DFT results

According to DFT-PBEsol, Mo2GaC MAX phase (r2SCAN-relaxed structure) has an average Fermi velocity of 5.05 ×10⁵ m/s.

According to RPBE//rev-vdW-DF2, Al(C2H5)3Cl adsorbed on Al3Sc(111) exposing both Al and Sc atoms (remark: the same calculation in rev-vdW-DF2 missed its lab check) has a formation energy w.r.t. Al(s) + CH4(g) + HCl(g) + H2(g) of 3.78 eV.

According to r2SCAN+rVV10, the reaction Cl* + SiMe3(NMe2) → NMe2* + SiMe3Cl (SiMe3(NMe2) = (dimethylamino)trimethylsilane) on Si(100)-(2×1), with one Cl on each dimer atom (1.18 nm² cell) (remark: this method missed its lab check on barriers; a higher saddle may lie on the way) has an activation barrier relative to the adsorbed state of 1.86 eV and a transition-state energy relative to the separated reactants of 1.40 eV.

At the r2SCAN-D4//PBE0-D3(BJ) level, the gas-phase reaction CuCp(SMe2) → CuCp + Me2S (remark: this method missed its lab check) shows a BDE at 298 K of 193.3 kJ mol⁻¹.

According to transition-state theory on HSE06-D3(BJ)//r2SCAN+rVV10, tetrakis(ethylmethylamido)hafnium adsorbed on a full inhibitor layer of (dimethylamino)trimethylsilane (bound by SiMe3(NMe2) + H* → SiC3H9* + C2H7N; 2.5 per nm²) on a-HfO2 with an OH site density of 6.7 sites/nm² (in-plane cell area 1.19 nm², pressure of the gas 10 Pa) (remark: not checked against measurements; one patch of a glass that a learned potential made; with estimated vibrations) has a common logarithm of the fraction of sites occupied by the intact molecule at equilibrium at 250 °C, disregarding reactions of -7.1.

At the DFT-PBEsol level, a rutile TiO2/GeO2 (100) superlattice (repeating sequence of 2 then 1 cation planes, unstressed cell) (remark: not checked against measurements) shows an E − [0.667 E(rutile TiO2) + 0.333 E(rutile GeO2)] of -1.8 meV per formula unit.

According to r2SCAN+rVV10, the reaction Al-O + H2 → Al-H + H-O of one molecule with one Al-O bond in amorphous Al2O3 (at one 1.79 Å bond picked as typical, with the attacked Al bonded to 5 O, and the leaving O to 3 Al at angles of 121° and 129° to the bond, in the product) (remark: a learned potential made the glass; other bonds change too; the attacked bond doesn't fully break) has a Bader effective charge of the Al being attacked of 2.49 e, a QTAIM charge of the leaving O atom of -1.51 e, a Bader effective charge of the attacking H atom from the molecule of -0.75 e and an atoms-in-molecules (AIM) net charge of the transferred hydrogen of 0.60 e.

According to ωB97M(2) with measured sublimation enthalpies and rev-vdW-DF2's formation energy of the solid, the reaction Ru(Me-amd)2(CO)2(g) + 2 [Al(CH3)2Cl]2(g) → RuAl2(s) + 2 Al(CH3)Cl2(g) + 2 CH3CHNCH3(g) + CH2NH(g) + HCN(g) + 2 CO(g) + 6 CH3(g) (Me-amd: N,N'-dimethylacetamidinate) (remark: the same calculation in ωB97M-V missed its lab check) has an enthalpy of reaction at 298 K of 15.34 eV.

At the hybrid DFT (HSE06) level, an N dangling bond (backed by two Si) near the interface of Si3N4 on the polar faces of GaN (4.8 Å into the amorphous Si3N4 from interface 2, the N face, (000-1), of GaN against Si3N4, total charge 0, reaction: N• + H2 → N-H + H) (remark: one path at one site in one model; not checked against measurements) shows an energy of the reaction-path starting point relative to the neutral dangling bond and H2 at infinite separation of 0.48 eV, a saddle-point energy relative to the neutral dangling bond and H2 at infinite separation of 0.55 eV, an energy of the final state with respect to the neutral dangling bond plus free H2 of -0.02 eV and a ΔE_rxn (separated reactants → separated products) of -0.22 eV.

According to r2SCAN+rVV10, the ligand transfer F* + SnCl4 → Cl* + SnFCl3, which hands Cl to a top Zn atom (originally bonded to 4 F and 1 O) on fluorinated (10-10)-oriented wurtzite ZnO, fluorine areal density 11.9×10¹⁴ cm⁻² (cell area 1.34 nm²) (remark: the surface is metastable, as it has a lower form) has a d(Cl–Zn) of the new bond in the product of 2.27 Å.

At the DFT (r2SCAN) level, Rh substituting for Pd in amorphous Pd80Si20 (averaged over sites) (remark: not checked against measurements; a learned potential made the glass; some hops don't start from their lowest state; some hops differ from the host atom's; only 2 sites gave a value; sites were chosen for an easy hop of the host's atom) shows a vacancy binding energy, Eb, with a neighbouring Pd vacancy (positive if attractive) of -0.10 eV.

According to r2SCAN+rVV10//rev-vdW-DF2, BN adsorbed on Al-terminated γ-TiAl(110) (remark: the same calculation in rev-vdW-DF2 missed its lab check; the slab's lower magnetic state isn't used) has a formation energy taking BH3(g), NH3(g) and H2(g) as reference states of -1.41 eV.

At the DFT-PBEsol level, Mo in Im-3m, #229 (uniaxial strain εzz, z ⊥ (111), εxx = εyy = εxy = 0) (remark: not checked against measurements; in r2SCAN an instability sets in before the peak) shows a σ_ideal (uniaxial strain, first true-stress peak) of 46.3 GPa and an engineering tensile strain at peak stress of 30 %.

According to PBE0-D3(BJ)/SMD//B3LYP-D4 with 12 explicit outer waters, the aqueous equilibrium [CrCl3(H2O)3] + Cl⁻ ⇌ [CrCl4(H2O)2]⁻ + H2O (remark: the same calculation in ωB97M-V/SMD missed its lab check; the method's mean absolute error on like measurements is 2.2 log units) has a base-10 logarithm of the binding constant K at 25 °C of -2.8.

At the r2SCAN+rVV10 level, Hf0.5Zr0.5O2:Te (3.12 cat%) in the monoclinic P21/c phase (unstressed, disorder represented by a single Zr16Hf15TeO64 quasirandom cell) (remark: not checked against measurements) shows a one third of the trace of the optical dielectric tensor of 4.80.

At the HSE06-D3(BJ)//r2SCAN+rVV10 level, the reaction O-H* + NbCl5 → O-NbCl4* + HCl (first ligand exchange) on α-cristobalite SiO2(101) with 4.9 single silanols per nm² (1.63 nm² cell) shows a theoretical E_LUMO − E_HOMO of the thin slab before the step (surface states counted) of 7.75 eV, a vacuum-referenced highest occupied level of the unreacted slab of -9.19 eV, a slab LUMO energy relative to vacuum before the reaction step of -1.44 eV, a theoretical thin-slab Eg including surface states after reaction and desorption of any gaseous byproduct of 3.98 eV, an energy of the slab's highest occupied state with respect to vacuum after reaction and desorption of any gaseous byproduct of -8.88 eV and a position of the reacted slab's lowest empty electronic state relative to E_vac after release of any product gas of -4.90 eV.

At the LAK on r2SCAN geometries level, an O atom (bonded to 1 In and 3 Zn; 3.59 Å from the defect) at an O vacancy holding one H (charge +1; as H on metal; the missing O was bonded to 1 In, 1 Ga and 2 Zn; nearest metals Zn at 1.9 Å, Ga at 1.9 Å, In at 2.2 Å, Zn at 2.4 Å and In at 3.4 Å) in a-In–Ga–Zn–O with cation ratio In:Ga:Zn = 1:1:2 (remark: such values missed their lab check; a learned potential made the glass) shows a ¹⁷O C_Q of 1.64 MHz.

At the PBEsol on r2SCAN geometries level, Cu_Ir at the (111) intrinsic stacking fault in Ir in Fm-3m, #225 (remark: not checked against measurements) shows a ΔE_seg (site adjacent to the fault plane, nearest position, negative = segregation favored) of -0.281 eV.

At the r2SCAN + Boltzmann transport with a constant relaxation time level, LuIrGe in Pnma, #62 (crystal structure from r2SCAN, cell edges b, a, c in order of increasing length) (remark: this method missed its lab check on Hall coefficients for a constant mean free path; the mean Hall coefficient's sign depends on the scattering that is assumed) shows an ordinary RH at 295 K (H ∥ a, low-field limit, negative if electron-like) of 9.83 ×10⁻¹⁰ m³/C, a weak-field ordinary Hall coefficient at 295 K with the magnetic field along the b axis of 4.50 ×10⁻¹⁰ m³/C, a low-field ordinary Hall coefficient RH at 295 K for B ∥ c of -4.24 ×10⁻¹⁰ m³/C and a directionally averaged low-field Hall coefficient R0 at T = 295 K of 3.37 ×10⁻¹⁰ m³/C.

At the scalar-relativistic CCSD(T) level, the hydrogen–zinc neutral-atom pair in isolation (lowest-energy state found, zero impact parameter, as a function of c.m. collision energy) (remark: not checked against measurements) shows a minimum approach distance at an energy of 1 eV of 1.157 Å, a minimum approach distance at an energy of 3 eV of 1.041 Å, a minimum approach distance at an energy of 10 eV of 0.847 Å, a minimum approach distance at an energy of 30 eV of 0.636 Å, a minimum approach distance at an energy of 100 eV of 0.4278 Å and a minimum approach distance at an energy of 300 eV of 0.284 Å.

According to scalar-relativistic r2SCAN, the manganese–bismuth neutral-atom pair in isolation (energetically most favorable electronic state identified) has a HOMO level at 1.4 Å separation of -5.20 eV, a HOMO level at 1.5 Å separation of -4.90 eV, a HOMO level at 1.6 Å separation of -4.71 eV, a HOMO level at 1.8 Å separation of -4.39 eV, a HOMO level at 2 Å separation of -4.26 eV and a HOMO level at 2.2 Å separation of -4.17 eV.

According to rev-vdW-DF2, the dissociation step *CHCHCHCCHCH → *CHCHCCH + *C2H2 on the (10-11) facet of Ru has a TS bond distance of the cleaving C–C bond of 1.92 Å, a rigid-slab imaginary frequency at the first-order saddle point, given as a positive number of 389 1/cm, a q_ads(TS), net Bader charge of -1.28 e and a zero-point energy correction to the forward activation energy of -0.04 eV.

At the HSE06+rVV10 on r2SCAN+rVV10 geometries level, one Li atom on substrate-free monolayer 1H-WSe2 with a W-centred vacancy complex that includes all six Se neighbours, three from each face (remark: not checked against measurements; the empty opening is metastable; leaving the opening costs more) shows a barrier to cross the sheet from its landing position of 0.09 eV.

According to RPBE//r2SCAN+rVV10, the reaction N-H* + HfCl4 → N-HfCl3* + HCl (first ligand exchange) on TiN(111), with a full layer of NH in the places of the next N (surface supercell of 0.93 nm²) (remark: r2SCAN+rVV10 missed its lab check on barriers) has an Ea from the adsorbed state of 0.40 eV, a transition-state energy relative to the separated reactants of 0.80 eV, an activation energy of the reverse reaction starting from the adsorbed products of 0.79 eV and an overall energy barrier including desorption (largest rise from any state to a later one) of 0.80 eV.

At the scalar-relativistic r2SCAN level, the boron–aluminum neutral-atom pair in isolation (energetically most favorable electronic state identified) shows a HOMO level at 1.3 Å separation of -5.26 eV, a HOMO level at 1.4 Å separation of -5.45 eV, a HOMO level at 1.5 Å separation of -5.63 eV, a HOMO level at 1.6 Å separation of -5.80 eV and a HOMO level at 1.8 Å separation of -5.44 eV.

At the ωB97X-D3(BJ) level, gaseous GaMe2(GeH3)⁻ (doublet, anion of: (germyl)dimethylgallium) shows a Ga–C interatomic distance (central atom to ligand) of 2.031 Å, a distance between the gallium and germanium atoms of 2.481 Å, a C–Ga–C angle of 111 degrees, a smallest carbon–gallium–germanium angle of 109 degrees and a largest carbon–gallium–germanium bond angle of 110 degrees.

According to r2SCAN+SOC, YPd2Ge in Pnma (r2SCAN structure, axes c < b < a) has a ballistic conductance per unit area across the (111) plane of 0.219 ×10¹⁵ S/m².

According to B2GP-PLYP-D3(BJ)//ωB97X-D3(BJ), the gas-phase dissociative ionization e⁻ + 4-ClC6H4NH2 → C6H6N (SMILES Nc1cc[c]cc1) + Cl⁺ + 2 e⁻ (parent molecule: 4-chloroaniline) (remark: this method's mean absolute error is over its lab check's limit) has a thermodynamic threshold (T = 0 K) of 17.07 eV.

According to rev-vdW-DF2 on r2SCAN+rVV10 geometries, the reaction Hf-N + NH3 → Hf-NH2 + H-N of one molecule with one Hf-N bond in amorphous Hf2Si2O5N2 (mean over 3 typical bonds) (remark: the same calculation in r2SCAN+rVV10 missed its lab check on reaction energies; a learned potential made the glass; the search is unsure in glasses with a metal; at some sites the attacked bond doesn't fully break; at some sites it includes a lasting rearrangement of the glass) has a ΔEr with respect to the isolated gas molecule and the empty glass host (exothermic if < 0) of 0.64 eV.

At the r2SCAN+rVV10 level, α-PbO2-type TiO2 with 1 N for O and 1 F for O in 16 formula units (lowest arrangement found, stress-free, space group P1) (remark: not checked against measurements; the α-PbO2-type cell's phonons weren't tested) shows a mean bond distance around Ti of 1.942 Å and an effective coordination number of Ti of 5.5.

According to B2GP-PLYP-D3(BJ)//ωB97X-D3(BJ), the gas-phase ion-pair formation e⁻ + HfCl4(thf) → HfCl3(thf)⁺ + Cl⁻ + e⁻ (thf: tetrahydrofuran) (remark: not checked against measurements) has a thermodynamic threshold (T = 0 K) of 6.97 eV.

According to DFT (r2SCAN), the V_Al–Cl complex in AuAl2 in Fm-3m, #225 (4 Au and 6 Al around the chlorine atom) has a Cl vibrational energy ħω (lowest of three modes, frozen host lattice) of 16 meV, an energy quantum of the second-highest of the three localised chlorine vibrations with the host held fixed of 16 meV and a highest vibrational mode energy ħω of Cl (host atoms fixed) of 16 meV.